Pd5GaP (P4/mmm): calculated and measured properties

Lattice constant c
- calculated, r²SCAN: 6.795 Å
- lab: 6.735 Å (tetragonal)

Lattice constant a
- calculated, r²SCAN: 3.899 Å
- lab: 3.871 Å (tetragonal)